DFT results

SiMe3(NHSiMe3) adsorbed on Si0.5Ge0.5(100), with OH on each dimer's Si and H on its Ge, on alternate sides of the row, coverage 0.82 per nm², intact | r²SCAN+rVV10 (remark: one random arrangement of the alloy) | shortest donor-H-to-acceptor distance in O-H···N hydrogen bonds from the surface 1.82 angstrom | largest Δd(Si-N) on adsorption 0.032 angstrom